Simulation summary

clean Co(0001), reaction W(CO)6 → W(CO)5* + CO* (dissociative adsorption), surface cell area 0.84 nm²
functional: r²SCAN+rVV10
Bader atomic charge Q(Co) of the reacting atom in the transition-state structure: 0.10 e
Bader atomic charge Q(W) of the reacting atom in the transition-state structure: 1.64 e
Bader atomic charge Q(C) of the reacting atom in the transition-state structure: 0.76 e